{"compound": "AlCaHSi", "space_group": "No. 156", "method": "G0W0 with the Wannier-Mott model (from r2SCAN)", "remark": "with the binding by the Wannier-Mott model", "energy of the lowest direct exciton by G0W0 and the Bethe-Salpeter equation [eV]": 1.82}
{"compound": "GeInSe3", "space_group": "No. 162", "method": "G0W0 with the Wannier-Mott model (from r2SCAN)", "energy of the lowest direct exciton by G0W0 and the Bethe-Salpeter equation [eV]": 1.95}
{"compound": "Rb2Sb2Te5", "space_group": "No. 2", "method": "G0W0 with the Wannier-Mott model (from r2SCAN)", "remark": "with the binding by the Wannier-Mott model", "energy of the lowest direct exciton by G0W0 and the Bethe-Salpeter equation [eV]": 1.07}
{"compound": "Ba2O7Si2Zn", "space_group": "No. 15", "method": "G0W0 with the Bethe-Salpeter equation (from r2SCAN)", "energy of the lowest direct exciton by G0W0 and the Bethe-Salpeter equation [eV]": 6.46, "calculated binding energy of the exciton that the optical gap counts [eV]": 0.71}
{"compound": "La3N3O2Si", "space_group": "No. 42", "method": "G0W0 with the Wannier-Mott model (from r2SCAN)", "remark": "with the binding by the Wannier-Mott model", "energy of the lowest direct exciton by G0W0 and the Bethe-Salpeter equation [eV]": 2.81}
{"compound": "B2MgO4", "space_group": "No. 82", "method": "G0W0 with the Bethe-Salpeter equation (from r2SCAN)", "energy of the lowest direct exciton by G0W0 and the Bethe-Salpeter equation [eV]": 9.81, "calculated binding energy of the exciton that the optical gap counts [eV]": 0.66}
{"compound": "N4WZn3", "space_group": "No. 31", "method": "G0W0 with the Bethe-Salpeter equation (from r2SCAN)", "energy of the lowest direct exciton by G0W0 and the Bethe-Salpeter equation [eV]": 3.75, "calculated binding energy of the exciton that the optical gap counts [eV]": 0.27}
{"compound": "kyanite (Al2O5Si)", "method": "G0W0 with the Bethe-Salpeter equation (from r2SCAN)", "energy of the lowest direct exciton by G0W0 and the Bethe-Salpeter equation [eV]": 8.81, "calculated binding energy of the exciton that the optical gap counts [eV]": 0.65}
{"compound": "O8TiWY2", "space_group": "No. 5", "method": "G0W0 with the Bethe-Salpeter equation (from r2SCAN)", "energy of the lowest direct exciton by G0W0 and the Bethe-Salpeter equation [eV]": 4.15, "calculated binding energy of the exciton that the optical gap counts [eV]": 0.80}
{"compound": "GeSSe", "space_group": "No. 14", "method": "G0W0 with the Bethe-Salpeter equation (from r2SCAN)", "energy of the lowest direct exciton by G0W0 and the Bethe-Salpeter equation [eV]": 2.97, "calculated binding energy of the exciton that the optical gap counts [eV]": 0.64}
{"compound": "GaIn3O6", "space_group": "No. 148", "method": "G0W0 with the Bethe-Salpeter equation (from r2SCAN)", "energy of the lowest direct exciton by G0W0 and the Bethe-Salpeter equation [eV]": 3.29, "calculated binding energy of the exciton that the optical gap counts [eV]": 0.18}
{"compound": "La2O6W", "space_group": "No. 121", "method": "G0W0 with the Bethe-Salpeter equation (from r2SCAN)", "energy of the lowest direct exciton by G0W0 and the Bethe-Salpeter equation [eV]": 5.34, "calculated binding energy of the exciton that the optical gap counts [eV]": 1.25}